Calculated properties

single layer of SnS-type PbGeSSe with Ge and S in the upper sublayer and Pb and Se in the lower sublayer, uniform polarization reversal at fixed lattice, s is the path length over all atoms by r2SCAN+rVV10 (remark: not checked against measurements) => armchair component of the metal polar displacement at path length s = 1.2 Å -0.33 Å, armchair component of the metal polar displacement at path length s = 1.36 Å -0.42 Å, armchair component of the metal polar displacement at path length s = 1.54 Å -0.49 Å